Simulation summary

Q: What does HSE06 give for Mg on Hf's site next to Si on Hf's site in monoclinic HfO2 [P21/c] (charge -1, spin 1/2, about C1 symmetry, nucleus: O with 1 Si at 1.83 Å and 2 Hf at 2.10 to 2.11 Å, 2.47 Å from the atom with the most spin) (remark: this charge is never the stable one)?
A: The ¹⁷O isotropic hyperfine coupling constant is -3.23 MHz, the electron–nuclear dipolar coupling constant T for ¹⁷O (A∥ = A_iso + 2T) is -3.27 MHz, the nuclear quadrupole coupling constant of ¹⁷O is -2.90 MHz, the electric field gradient asymmetry parameter is 0.84, the site spin magnetisation (Voronoi-cell integration) is 0.017 electrons and the atomic s spin population ρs (PAW sphere) is 0.001 electrons.

Q: What does r2SCAN on HSE06 geometries give for a Sr atom occupying a Zr lattice site paired with a C atom occupying an O lattice site in monoclinic ZrO2 [P2_1/c] (charge +1, spin 1/2, on the O site with 3 Zr at a mean 2.09 Å, about C1 symmetry, nucleus: O with 4 Zr at 2.13 to 2.28 Å, 3.09 Å from the atom with the most spin) (remark: this charge is never the stable one; in a test radical the isotropic part was over 25% off the all-electron value)?
A: The ¹⁷O isotropic hyperfine coupling constant is -7.51 MHz and the electron–nuclear dipolar coupling constant T for ¹⁷O (A∥ = A_iso + 2T) is -4.55 MHz.